Calculated properties

According to the mean of r2SCAN and BEEF-vdW, O/Ta(110) (remark: may be unconverged) has a ΔΦ at 1/4 ML of -0.35 eV.

At the r2SCAN (our DFT code) level, oxygen on a monolayer of Ni on Cu on Fe(110) at -4.9% strain (remark: may be unconverged) shows a ΔΦ at 1/4 ML of 0.22 eV.

At the HSE06 (our DFT code) level, O/Re(0001) (remark: may be unconverged) shows a ΔΦ at 1/4 ML of 0.12 eV.

According to r2SCAN (our DFT code), an oxygen adlayer on a Ni(111) slab strained by +2% (remark: may be unconverged) has a ΔΦ at 1/4 ML of 0.89 eV.

According to r2SCAN (our DFT code, k points: 12), oxygen on -4.9%-strained Re_ML/Ir/Pd(111) (remark: may be unconverged) has a ΔΦ at 1/4 ML of 0.01 eV.

According to HSE06 (VASP), oxygen on a monolayer of V on Re(0001) (remark: may be unconverged) has a ΔΦ at 1/4 ML of -0.01 eV.